Computed values

HSE06 predicts that a neutral C interstitial in HfNbN₂ in P6̄m2, no. 187 (48-atom cell, from the pure elements) (remark: doubtful: it includes the strain energy of another functional's geometry) has a formation energy E_f of 4.9 eV.